Calculated properties

We ran r2SCAN molecular dynamics on one impact of a neutral 25 eV Ne atom on Si(100)-(2×1), with one Cl on each dimer atom (incident along the normal, aimed at a point 0.1 Å from the highest Si atom, on a line that passes 0.75 Å from Cl 1.9 Å above the top and 0.10 Å from Si at the top, slab at 0 K, depths below the host's highest atom, negative above it) (remark: one trajectory, not a mean) and found that its total kinetic energy of the slab atoms after 202.9 fs is 7.58 eV and its total kinetic energy of the slab atoms after 496.9 fs is 5.82 eV.